* Mo(110) (clean surface), full inhibitor layer of methoxytrimethylsilane (bound by SiMe3(OMe) → SiC4H11O* + ½ H2), inhibitor coverage 2.6 nm⁻² (molecules), 1.54 nm² cell: r²SCAN+rVV10 average length of the C–Mo bonds anchoring the molecules to the surface 2.38 Å, average length of the O–Mo bonds anchoring the molecules to the surface 2.22 Å, mean fragment charge (Bader) for the largest adsorbed piece of a molecule -0.63 e, μ_cell(inhibited) − μ_cell(uninhibited), positive for the positive end outward 1.72 e Å